Simulation summary

## amorphous InGaZnO4, O atom (of a hydroxyl; neighbours Zn at 2.04 Å (which has 5 O), Ga at 2.17 Å (6 O), In at 2.32 Å (6 O); H at 0.986 Å; 0.99 Å from the defect) at interstitial H (charge +1; as a hydroxyl; nearest metals Zn at 2.2 Å, In at 2.6 Å, Ga at 2.7 Å, In at 2.8 Å and Ga at 2.9 Å), 1 eV broadening, energy scale calibrated to ZnO's measured peak
r2SCAN with a full core hole results
remark: not checked against measurements; a learned potential made the glass
O K-edge absorption cross section at the 1st of 2 peaks: 1.39 Mb
O K-edge XAS intensity at the top of peak 2 of 2 (as a cross section): 1.21 Mb